{"compound": "monoclinic lithium rubidium molybdate", "space_group": "Cc, No. 9", "method": "r2SCAN", "phonon cutoff frequency [cm^-1]": 936, "mean phonon frequency [cm^-1]": 353, "equivalent Debye temperature for the first phonon frequency moment [K]": 677, "maximum phonon gap [cm^-1]": 326, "zero-point energy [meV/atom]": 65.6, "constant-volume specific heat capacity at 298 K [J/g·K]": 0.526}
{"compound": "tetragonal RuCu2O5", "space_group": "P4mm, No. 99", "method": "r²SCAN+rVV10", "slope of ω(P) for the highest-energy phonon [cm-1/GPa]": 7.5, "Grüneisen parameter γi of the highest-wavenumber mode": 0.12, "minimum phonon Gruneisen parameter with a low-frequency cutoff of 50 cm-1": -0.2, "bulk modulus of elasticity [GPa]": 16}
{"compound": "Pb4Zr3TiO12", "space_group": "Cm", "method": "r2SCAN", "stiffness coefficient c44 [GPa]": 60.4, "stiffness coefficient c55 [GPa]": 68.5, "stiffness coefficient c66 [GPa]": 36.1, "stiffness coefficient c15 [GPa]": 8.1, "stiffness coefficient c25 [GPa]": 10.7, "stiffness coefficient c35 [GPa]": 21.4}
{"compound": "SrBiVO5", "space_group": "P-1", "system": "at 300 K", "method": "r2SCAN", "phonon frequency below which 50% of the heat is carried [cm^-1]": 38, "phonon frequency below which 90% of the heat is carried [cm^-1]": 218}